[DFT (r2SCAN)] HfZrS3 (C2/m), +0.8% uniaxial strain along [100]: maximum first-shell bond length around zirconium = 2.621 Å, mean transverse normal strain = -0.192 %
[DFT (r2SCAN)] monoclinic Ba2YZrO6 (C2/m), at 20 GPa: maximum first-shell bond length around zirconium = 2.037 Å, volume change = -11.88 %